DFT results

thermal ALD of CuAl2 on Al-terminated θ-CuAl2(001) from Cu(hfac)2, then Al(CH3)3 (doses: 10 Pa for 2 s then 100 Pa for 10 s, with 5 s purges, hfac: hexafluoroacetylacetonate) was studied in a mean-field microkinetic model on r²SCAN+rVV10//rev-vdW-DF2 (worse than guessing on published processes) (remark: this model missed its lab check; the precursor already loosens a ligand as it lands; the model has no sink for the precursor's carbon, so any that stays limits growth; saturation is unsure, as dense layers rebuild the surface; no growth of CuAl2, with solid C favoured; that may be false, as this functional puts deposition too far uphill; the co-reactant alone keeps depositing its own metal), where its net Al deposition per ALD cycle at 400 °C equals 0.00 atoms/nm² and its net Cu deposition per ALD cycle at 400 °C equals 0.00 atoms/nm².

Within a mean-field microkinetic model on rev-vdW-DF2 (worse than guessing on published processes), thermal ALD of Al3Ti on Al-terminated Al3Ti(110) from Ti(CH3)Cl3, then Al(CH3)3 (doses: 10 Pa for 2 s then 100 Pa for 10 s, with 5 s purges) (remark: this model missed its lab check; the model has no sink for the precursor's carbon, so any that stays limits growth; saturation is unsure, as dense layers rebuild the surface; no growth of Al3Ti, with solid C favoured; that may be false, as this functional puts deposition too far uphill; not yet steady) is found to have a net Al deposition per ALD cycle at 300 °C of 0.00 atoms/nm² and a net Ti deposition per ALD cycle at 300 °C of 0.00 atoms/nm².

the CoAl film grown by thermal ALD from successive Co2(CO)8, AlI3 and H2 exposures, in that order, on Al/Co-terminated CoAl(110) (doses: 10 Pa for 2 s then 100 Pa for 10 s then 100 Pa for 10 s, with 5 s purges) was studied in a mean-field microkinetic model on rev-vdW-DF2 (worse than guessing on published processes) (remark: this model missed its lab check; growth from the precursor alone may be false; the model has no sink for the precursor's carbon, so any that stays limits growth; by-products leave only because the model's crowding weakens their binding; unlimited, CVD-like growth from an endless supply of gas, off the film's composition, with solid C favoured), where its net Al deposition per ALD cycle at 400 °C equals 13 atoms/nm² and its net Co deposition per ALD cycle at 400 °C equals 160000 atoms/nm².

thermal ALD of RuAl on Al-terminated RuAl(100) from RuCp2, then Al(CH3)3, then H2 (doses: 10 Pa for 2 s then 100 Pa for 10 s then 100 Pa for 10 s, with 5 s purges) was studied in a mean-field microkinetic model on optB88-vdW//rev-vdW-DF2 (worse than guessing on published processes) (remark: this model missed its lab check; the model has no sink for the precursor's carbon, so any that stays limits growth; no growth of RuAl, with solid C favoured; that may be false, as this functional puts deposition too far uphill), where its net Al deposition per ALD cycle at 100 °C equals 0.00 atoms/nm² and its net Ru deposition per ALD cycle at 100 °C equals 0.00 atoms/nm².

thermal AB-cycle ALD of Al3Sc (A = ScI3, B = AlH(CH3)2) on Al/Sc-terminated Al3Sc(111) (doses: 10 Pa for 2 s then 100 Pa for 10 s, with 5 s purges) was studied in a mean-field microkinetic model on optB88-vdW//rev-vdW-DF2 (worse than guessing on published processes) (remark: this model missed its lab check; saturation is unsure, as dense layers rebuild the surface; the cycles deposit an excess of the co-reactant's metal, with solid C favoured; the co-reactant alone keeps depositing its own metal), where its net Al deposition per ALD cycle at 200 °C equals 800 atoms/nm², its net Sc deposition per ALD cycle at 200 °C equals 0.048 atoms/nm², its net Al deposition per ALD cycle at 300 °C equals 38000 atoms/nm², its net Sc deposition per ALD cycle at 300 °C equals 0.029 atoms/nm², its net Al deposition per ALD cycle at 400 °C equals 300 atoms/nm² and its net Sc deposition per ALD cycle at 400 °C equals 0.00 atoms/nm².

thermal ALD of Al3Ta on Al-terminated Al3Ta(110) using Ta(CH3O)5, Al(CH3)2Cl and H2 in sequence (doses: 10 Pa for 2 s then 100 Pa for 10 s then 100 Pa for 10 s, with 5 s purges) was studied in a mean-field microkinetic model on optB88-vdW//rev-vdW-DF2 (worse than guessing on published processes) (remark: this model missed its lab check; the model has no sink for the precursor's carbon, so any that stays limits growth; saturation is unsure, as dense layers rebuild the surface; self-limited growth, off the film's composition, with solid C favoured), where its net Al deposition per ALD cycle at 300 °C equals 0.11 atoms/nm² and its net Ta deposition per ALD cycle at 300 °C equals 0.19 atoms/nm².

thermal ALD of TiAl on Al-terminated γ-TiAl(110) from Ti(N(CH3)2)2Cl2, then AlCl3, then H2 (doses: 10 Pa for 2 s then 100 Pa for 10 s then 100 Pa for 10 s, with 5 s purges) was studied in a mean-field microkinetic model on rev-vdW-DF2 (worse than guessing on published processes) (remark: this model missed its lab check; growth from the precursor alone may be false; the model has no sink for the precursor's carbon, so any that stays limits growth; saturation is unsure, as dense layers rebuild the surface; etching, with solid TiC favoured; that may be false, as this functional puts deposition too far uphill; not yet steady), where its net Al deposition per ALD cycle at 300 °C equals -0.68 atoms/nm² and its net Ti deposition per ALD cycle at 300 °C equals -0.69 atoms/nm².

thermal ALD of RhAl on Al/Rh-terminated RhAl(110) from RhCp(CO)2, then Al(N(CH3)2)3, then H2 (doses: 10 Pa for 2 s then 100 Pa for 10 s then 100 Pa for 10 s, with 5 s purges) was studied in a mean-field microkinetic model on optB88-vdW//rev-vdW-DF2 (worse than guessing on published processes) (remark: this model missed its lab check; the model has no sink for the precursor's carbon, so any that stays limits growth; self-limited growth, with solid AlN favoured), where its net Al deposition per ALD cycle at 200 °C equals 1.8 atoms/nm² and its net Rh deposition per ALD cycle at 200 °C equals 1.8 atoms/nm².

Within a mean-field microkinetic model on optB88-vdW//rev-vdW-DF2 (worse than guessing on published processes), thermal ALD of NiAl on Al/Ni-terminated NiAl(110) from Ni(PF3)4, then AlH(CH3)2 (doses: 10 Pa for 2 s then 100 Pa for 10 s, with 5 s purges) (remark: this model missed its lab check; saturation is unsure, as dense layers rebuild the surface; no growth of NiAl, with solid C favoured; that may be false, as this functional puts deposition too far uphill; not yet steady) is found to have a net Al deposition per ALD cycle at 200 °C of 0.00 atoms/nm² and a net Ni deposition per ALD cycle at 200 °C of 0.00 atoms/nm².

Within a mean-field microkinetic model on rev-vdW-DF2 (worse than guessing on published processes), three-step thermal ALD of IrAl from successive exposures of Al/Ir-terminated IrAl(110) to [Ir(acac)(CO)2], Al(CH3)2Cl and H2 (doses: 10 Pa for 2 s then 100 Pa for 10 s then 100 Pa for 10 s, with 5 s purges, acac: acetylacetonate) (remark: this model missed its lab check; growth from the precursor alone may be false; the model has no sink for the precursor's carbon, so any that stays limits growth; some by-products' volatility is assumed; no growth of IrAl, with solid Al2O3 favoured; that may be false, as this functional puts deposition too far uphill; not yet steady) is found to have a net Al deposition per ALD cycle at 100 °C of 0.0069 atoms/nm², a net Ir deposition per ALD cycle at 100 °C of 0.0068 atoms/nm², a net Al deposition per ALD cycle at 200 °C of 0.0083 atoms/nm² and a net Ir deposition per ALD cycle at 200 °C of 0.020 atoms/nm².